First-principles data

AgRh(SO4)2 [C2/m], holes by HSE06 + spin-orbit coupling => Seebeck coefficient at 600 K (doping 1e+18 per cm³) 751 μV/K, Seebeck coefficient at 600 K (doping 1e+19 per cm³) 553 μV/K, Seebeck coefficient at 600 K (doping 1e+20 per cm³) 355 μV/K, Seebeck coefficient at 600 K (doping 1e+21 per cm³) 160 μV/K
zircon-type DyAsO4, absolute temperature 300 K by DFT-r2SCAN => lattice thermal conductivity within one 100 nm grain (a) 6.3 W/(m K), lattice thermal conductivity within one 100 nm grain (b) 6.3 W/(m K), lattice thermal conductivity within one 100 nm grain (c) 7.8 W/(m K)
orthorhombic SrPtO3 [Cmcm, #63], absolute temperature 300 K by DFT-r2SCAN => lattice thermal conductivity within one 100 nm grain (a) 31 W/(m K), lattice thermal conductivity within one 100 nm grain (b) 6.7 W/(m K), lattice thermal conductivity within one 100 nm grain (c) 13 W/(m K)
tetragonal SrAl2Te4 [I422, #97], absolute temperature 600 K by r²SCAN+rVV10 => frequency below which heat is carried (50%) 41 cm-1, frequency below which heat is carried (90%) 302 cm-1
tetragonal Mg2HgZn2Se5 [I-4m2, #119] by r²SCAN + spin-orbit coupling => undoped Seebeck coefficient with scattering by density of states (900 K) -748 μV/K
SrYAuSe3 [P21/m], electrons by r²SCAN + spin-orbit coupling (remark: The undoped crystal's own electrons and holes change the coefficient by 10 μV/K or more up to 10¹⁸ per cm³ at 600 K and up to 10¹⁹ at 900 K, and the second set's often at heavier doping and lower temperature too. Those values hang on the gap, and on giving electrons and holes the same relaxation time. r2SCAN usually makes a gap too narrow. HSE06 gives these bands a gap of 0.91 eV) => Seebeck coefficient at 600 K (doping 1e+18 per cm³) -280 μV/K, Seebeck coefficient at 600 K (doping 1e+19 per cm³) -300 μV/K, Seebeck coefficient at 600 K (doping 1e+20 per cm³) -136 μV/K
tetragonal MgHg3Se4 [I-42m, #121], hole transport by HSE06 + spin-orbit coupling => highest power factor over relaxation time (with a coefficient of at least 100 microvolt per K, 300 K) 6.6 ×10¹⁰ W/(m K² s), highest power factor over relaxation time (with a coefficient of at least 100 microvolt per K, 600 K) 24 ×10¹⁰ W/(m K² s)
Cu6Fe2SnS8 [P-4m2], at 300 K by DFT-r2SCAN => cubic forces at classical thermal displacements percent of harmonic 24, four phonon percent of heat carrying phonons scattering 13, tunnelling percent of conductivity 4
tetragonal Na2SrV4O12 [P4/nbm, #125] by DFT-r2SCAN => percent change of axes for 1 percent of volume (a) 0.25, percent change of axes for 1 percent of volume (c) 0.49
hexagonal Eu4OCl6 [P63mc, #186], absolute temperature 300 K by r²SCAN+rVV10 => frequency below which heat is carried (50%) 26 cm-1, frequency below which heat is carried (90%) 80 cm-1
Rb2NiCl6 [Fm-3m], at 300 K by r²SCAN+U+rVV10 => lattice thermal conductivity 1.2 W/(m K), isotopically pure lattice thermal conductivity 1.2 W/(m K), lattice thermal conductivity in 100 nm grains 1.0 W/(m K), lattice thermal diffusivity 0.76 mm²/s, isochoric heat capacity 1.55 MJ/(m³ K), heat capacity weighted anharmonic linewidth percent of frequency 4.1
perovskite LaInO3 by DFT-r2SCAN => specific heat at 300 K 0.350 J/(g K)